1. interstitial Be in amorphous Ta$_{50}$C$_{25}$N$_{25}$, geometry-optimized from the largest cavities, site average: RPBE on r2SCAN geometries (remark: the same calculation in r2SCAN missed its lab check; a learned potential made the glass; the glass settled further at some sites; an estimate, as the glass settled further at some sites; single hops understate the barrier to diffusion) E$_{sol}$ at the TS of the minimum-barrier hop (vs. bulk Be) 1.02 eV
2. splitting in aqueous solution, by the F⁻ anion with the NH$_4$⁺ cation, of the Si–N bond in the Si(NH$_2$)$_2$(OH)-NH$_2$ cluster used to model silicon nitride, 3 additional explicit water molecules, 1 M preassociated etchant, associative pathway: DLPNO-CCSD(T)/CBS//B3LYP-D4 plus ωB97M-V/SMD solvation (remark: this method missed its lab check; the change with temperature is unreliable; ωB97M-V's Si-N barriers are far below those from measured etch rates) log10 of the Eyring rate constant per bond (s⁻¹) at 80 °C and 1 M preassociated etchant 6.6
3. N_O defect near the interface between amorphous HfO$_2$ and the amorphous InGaZn$_4$O$_7$ beneath it, 3-coordinated site (all Hf) in amorphous HfO$_2$, 1.7 Å away from interface 2: TASK (remark: one site in one model; a metastable level in HSE06; includes a wider rearrangement of the stack; not converged with the cell's size; its depth differs with its charge; the same calculation in HSE06 missed its lab check) Fermi level above the amorphous InGaZn$_4$O$_7$ VBM at which charge states +3 and +2 have equal formation energy 0.80 eV, Fermi level above the amorphous InGaZn$_4$O$_7$ VBM at which charge states +2 and +1 have equal formation energy 1.09 eV
4. As diffusion in bulk fcc Rh: DFT (PBEsol) (remark: the same calculation in r2SCAN missed its lab check) substitutional As energy relative to the most stable As site there 0.00 eV, energy of substitutional As paired with an Rh-site vacancy, relative to the lowest-energy As state there 1.65 eV
5. α-Al$_2$O$_3$ in R-3c, fluorine substituting for oxygen paired with a hydrogen interstitial defect, total magnetic moment 0 μB for q = +2 and 1 μB for q = +1, metastable configuration at q = +2: HSE06 + one-dimensional multiphonon theory (remark: one charge is never the lowest (negative U); the pair isn't bound at some charges; one vibration describes it poorly; from an extrapolated curve; other routes probably dominate; such values missed their lab check badly, and real capture can be far faster) electron capture cross section by direct multiphonon emission at 300 K for the defect in charge state +2 4.2e-17 cm², electron capture cross section by direct multiphonon emission at 150 K for the defect in charge state +2 7e-17 cm², electron capture cross section by direct multiphonon emission at 450 K for the defect in charge state +2 5.9e-17 cm², electron capture coefficient C$_n$ at 300 K by direct multiphonon capture, initial charge state +2 8e-10 cm³/s, apparent activation energy for thermally activated electron capture, from σ$_n$(T) near 300 K, capture at charge +2 0.00 eV
6. monoclinic HfO$_2$ in P2$_1$/c, carbon substituting for oxygen paired with sulfur substituting for oxygen, charge +1, spin 1/2, on the O site with 3 Hf at a mean 2.08 Å and the O site with 3 Hf at a mean 2.08 Å, about C1 symmetry, nucleus: O with 3 Hf at 2.04 to 2.27 Å, 2.71 Å from the atom with the most spin: DD-PBE0 on HSE06 geometries a$_{iso}$(¹⁷O) -6.91 MHz, anisotropic ¹⁷O hyperfine coupling constant b (A∥ = a + 2b) -5.27 MHz, oxygen-17 quadrupole coupling constant (QCC) 0.99 MHz, Voronoi atomic spin population ρ 0.035 electrons
7. monoclinic ZrO2 in P21/c, C on O's site next to Ga on Zr's site, charge +2, at a 3-fold site of O, C1 symmetry, local vibrational mode: the 2nd highest of 2, mainly a stretch of O-C: r2SCAN meta-GGA fraction of the mode's kinetic energy localized on the defect's C atom 0.63, mode kinetic energy fraction on O at 1.34 Å from the defect C atom (higher value of 2 such neighbors) 0.28, proportion of the vibrational mode's kinetic energy carried by an O neighbour 1.34 Å away from the C of the defect (lesser share of 2 such neighbours) 0.07
8. diffusion of the pair of substitutional As and a vacancy on Si sites along the (101) twin boundary in C54 TiSi2, with a the shortest axis and c the longest: r2SCAN meta-GGA (remark: not checked against measurements) E$_{segr}$ vs the same defect in bulk TiSi$_2$ (<0 = bound) -1.27 eV
9. polar orthorhombic (Pca21) HfO2 with Sr on 6.25% of the cation sites and W on 6.25% of the cation sites, stress-free, one quasi-random Hf28Sr2W2O64 cell, single domain, axis 1 the long one and 3 along the polarization as counted from fluorite: r2SCAN meta-GGA (remark: not checked against measurements) elastic stiffness C$_{11}$ 301 GPa, elastic stiffness C$_{22}$ 373 GPa, elastic stiffness C$_{33}$ 370 GPa, elastic stiffness C$_{23}$ 123 GPa, elastic stiffness C$_{13}$ 90 GPa, elastic stiffness C$_{12}$ 115 GPa
10. adsorbate-free AlN(10-10), ordered monolayer of the phosphonic acid C18H39O3P (R-PO(OH)2 → RPO3H* + H*, R = octadecyl, H* on a surface anion), coverage 2.59 molecules nm⁻², 2 per surface cell: rev-vdW-DF2 (remark: this kind of calculation missed its lab check; protons moved, so the layer isn't quite the equation's product) coating thickness t (highest atom of the surface before coating to highest atom of the monolayer, H ignored) 13.5 Å
11. amorphous mixed oxide of indium, gallium and zinc in the atomic proportions 2:3:1, O vacancy holding one H (charge 0; as H on metal; the missing O was bonded to 1 In and 2 Ga; nearest metals Ga at 1.8 Å, Ga at 2.0 Å, In at 2.5 Å, In at 2.6 Å and Ga at 3.5 Å): LAK on r2SCAN geometries (remark: not checked against measurements; a learned potential made the glass; it may ionize in a larger cell; this form is never the stable one in HSE06) RMS field spread σ$_B$ of the whole In, Ga and H EPR hyperfine pattern about its center of gravity 570.0 mT, RMS field spread σ$_B$ of the whole In, Ga and H EPR hyperfine pattern about its center of gravity (largest single-nucleus contribution excluded) 47.5 mT, spin-density participation ratio normalised to a cell of about 170 atoms 0.044
12. GaAs in F-43m, Au on Ga's site at the As core of the perfect 60° dislocation, Burgers vector 1/2⟨110⟩, line along ⟨110⟩, glide plane (111), core structure: glide set, with a 5/7 ring and a single period, one defect per 16.0 Å of line: r2SCAN meta-GGA (remark: this method missed its lab check in Si) E$_b$ to the dislocation (E$_b$ > 0 attractive), E$_F$ at midgap, q$_{core}$ = 0, q$_{bulk}$ = -1 1.10 eV, binding energy to the dislocation in charge state +1 (positive = attractive) 1.55 eV, binding energy to the dislocation in charge state 0 (positive = attractive) 1.30 eV, binding energy to the dislocation in charge state -1 (positive = attractive) 0.72 eV, binding energy to the dislocation in charge state -2 (positive = attractive) 0.79 eV
13. bare Ge(100), with buckled dimers (p(2×2)), surface Ge atom (bonded to 3 Ge, and to C of the adsorbate; 0.3 Å below the adsorbate-free surface's top heavy atom; Ge-Ge 2.50 to 2.63 Å, Ge-adsorbate C 1.98 Å) beside the adsorbed product of the step ZnEt* → Zn* + Et* (earlier: ZnEt2 dissociates at its bond to Et), coverage 0.78 per nm²: PBEsol ΔSCF on r2SCAN+rVV10 geometries (remark: its lab check passed, but had no case like this; a 3p hole stands in for the 3d one; the product may have lower forms) Ge 3d5/2 binding energy (referenced to the vacuum level of the adsorbate-free surface, calibrated to one measured line) 33.89 eV, ΔE$_B$(Ge 3d5/2) relative to the substrate line 0.07 eV
14. Si in Fd-3m, Cr on Si's site at the perfect 60° dislocation, Burgers vector 1/2⟨110⟩, line along ⟨110⟩, glide plane (111), core structure: glide set, with a 5/7 ring and its core atoms paired along the line, one defect per 15.4 Å of line: r2SCAN meta-GGA (remark: this method missed its lab check; the clean dislocation would itself be charged) binding energy to the dislocation in charge state 0 (positive = attractive) 1.13 eV
15. Nb$_4$N$_3$ in I4/mmm, lithium interstitial defect: RPBE on r2SCAN geometries (remark: not checked against measurements) E$_{sol}$(Li) vs. bulk Li 3.31 eV
16. C-type Y$_2$O$_3$, hafnium substituting for yttrium paired with silicon substituting for yttrium, charge -2, on the Y site with 6 O at 2.25 to 2.33 Å and the Y site with 6 O at 2.28 Å, atom: O with 1 Hf at 1.95 Å and 2 Y at 2.19 to 2.34 Å, 2.0 Å from the defect: PBEsol ΔSCF on r2SCAN geometries (remark: such values missed their lab check) O 1s BE shift vs. pristine crystal -1.09 eV